DFT results

Cu₇GaSi₂ in I4/mmm, aluminum on the gallium site (Al_Ga), 1 in 5 by r2SCAN → lattice parameter a 3.986 angstrom, c-axis lattice parameter 16.51 angstrom, mean dopant–neighbour distance over the 12 closest atoms 2.613 angstrom, volume change per atom -0.034 %
Sr₂ZrMnO₆ in Fm-3m, potassium on the strontium site (K_Sr), 1 in 8 by r2SCAN (remark: not the ground state) → lattice parameter a 7.917 angstrom, mean dopant–neighbour distance over the 12 closest atoms 2.862 angstrom, volume change per atom 0.168 %
HoCoIn₅ in P4/mmm, nickel on the cobalt site (Ni_Co), 1 in 4 by PBEsol → lattice parameter a 4.514 angstrom, c-axis lattice parameter 7.373 angstrom, mean dopant–neighbour distance over the 8 closest atoms 2.691 angstrom, volume change per atom 0.238 %
WAlO4 in Cmmm, Sn substituting for W, 1 in 4 by r2SCAN → lattice parameter a 6.343 angstrom, cell length b 6.566 angstrom, c-axis lattice parameter 2.916 angstrom, mean dopant–neighbour distance over the 6 closest atoms 2.043 angstrom, volume change per atom 1.856 %
ordered ZnS₀.₂₅Se₀.₂₅Te₀.₅ in Pmm2 by HSE06 → lattice parameter a 4.149 angstrom, cell length b 8.305 angstrom, c-axis lattice parameter 5.832 angstrom
TeO₃ in R-3c, beryllium on the tellurium site (Be_Te), 1 in 8 by r2SCAN → lattice parameter a 4.881 angstrom, c-axis lattice parameter 13.23 angstrom, mean dopant–neighbour distance over the 6 closest atoms 1.821 angstrom, volume change per atom -1.416 %
Ga₂AlAs₃ in I-4m2 by PBEsol → lattice parameter a 4.007 angstrom, c-axis lattice parameter 16.99 angstrom, ρ 4.763 g/cm^3, mean distance to the closest neighbouring atom 2.453 angstrom, mean As–neighbor distance (4 nearest neighbors) 2.453 angstrom
SbAlTe3 in P-1 by r2SCAN → lattice parameter a 4.080 angstrom, cell length b 8.227 angstrom, c-axis lattice parameter 11.02 angstrom
YLuF₆ in Fm-3m by r2SCAN → lattice parameter a 8.628 angstrom, ρ 3.908 g/cm^3, mean distance to the closest neighbouring atom 2.144 angstrom, mean F–neighbor distance (2 nearest neighbors) 2.157 angstrom
RhSn4 in P4/nbm by r2SCAN → lattice parameter a 6.324 angstrom, c-axis lattice parameter 5.822 angstrom, ρ 8.242 g/cm^3, mean distance to the closest neighbouring atom 2.756 angstrom, minimum nearest-neighbour distance 2.756 angstrom
antiperovskite Sr₃SnO in Pm-3m, lutetium on the strontium site (Lu_Sr), 1 in 24 by r2SCAN → lattice parameter a 5.126 angstrom, mean dopant–neighbour distance over the 2 closest atoms 2.250 angstrom, volume change per atom -1.243 %
1T-TiS₂, calcium on the titanium site (Ca_Ti), 1 in 9 by r2SCAN+rVV10 → lattice parameter a 3.476 angstrom, c-axis lattice parameter 5.628 angstrom, mean dopant–neighbour distance over the 6 closest atoms 2.669 angstrom, volume change per atom 1.873 %